Calculated properties

* Al₂VS₄ (#62): r2SCAN+rVV10 ΔEf -1.29 eV atom⁻¹